Computed values

Compound & Space group & Theory & Result \\
\hline
rhombohedral Ag$_2$Au$_4$CaGa & No. 166 & r²SCAN & ρλ figure of merit along the worst transport axis 20.3 ×10⁻¹⁶ Ω m² \\
NaAgIrF6 & P-31c & r²SCAN & effective mass of electrons 14.00 m0 \\
tetragonal Ga$_{10}$PtY$_2$ & No. 139 & r²SCAN & total DOS at the Fermi energy calculated with SOC 0.21 per eV per atom \\
monoclinic Ag$_5$Al$_4$Zn$_2$ & No. 12 & r²SCAN & color coordinate L* 87; CIE 1976 a* coordinate -1; b* coordinate in CIELAB colour space -1; CIELAB chroma C* 2 \\
trigonal NiO$_6$TeTi & No. 163 & r2SCAN+U & DOS effective mass m$_d$* of the conduction band 1.4 m0; effective density of states for electrons at T = 300 K 4.3e+19 cm⁻³; energy distance to the next-lowest conduction band with the same spin orientation 0.03 eV; hole effective mass m$_p$* 3.6 m0; hole DOS mass m$_{dh}$ 12 m0; effective valence band density of states (300 K) 9.8e+20 cm⁻³ \\
rhombohedral BiMn$_4$Se$_8$ & No. 166 & HSE06 & calculated single-spin-channel band gap 2.08 eV \\
Na₅CoO₂S & P4/mmm & r²SCAN & O quadrupolar coupling constant C$_Q$ (absolute value) 0.438 MHz; frequency of the uppermost O NQR line 0.131 MHz; sulfur electric field gradient (V$_{zz}$) 0.115 ×10²¹ V/m²; EFG asymmetry (S) 0.00; S quadrupolar coupling constant C$_Q$ (absolute value) 0.193 MHz; frequency of the uppermost S NQR line 0.097 MHz \\
cubic Cl$_6$Cs$_2$CuYb & No. 225 & r2SCAN+rVV10 & magnetic moment on the ytterbium atom 0.61 Bohr magnetons; magnetic moment on the copper atom 0.28 Bohr magnetons \\
orthorhombic AmLaS$_3$ & No. 62 & r²SCAN & total DOS at the Fermi energy calculated with SOC 0.51 per eV per atom \\
trigonal F$_6$GaLiPb & No. 149 & HSE06 & calculated lowest direct bandgap 6.69 eV; calculated fundamental gap including spin–orbit effects 5.81 eV; calculated direct gap E$_g$,dir with spin-orbit coupling included 5.81 eV \\
rhombohedral BaMn$_2$O$_8$V$_2$ & No. 148 & HSE06 & magnitude of the largest Mn magnetic moment within atomic spheres 4.18 Bohr magnetons \\
rhombohedral AgNb$_3$S$_8$V & No. 160 & r2SCAN+rVV10 & silver electric field gradient (V$_{zz}$) -11.1 ×10²¹ V/m²; EFG asymmetry (Ag) 0.00; vanadium electric field gradient (V$_{zz}$) -6.77 ×10²¹ V/m²; EFG asymmetry (V) 0.00; V quadrupolar coupling constant C$_Q$ (absolute value) 8.51 MHz; frequency of the uppermost V NQR line 1.82 MHz \\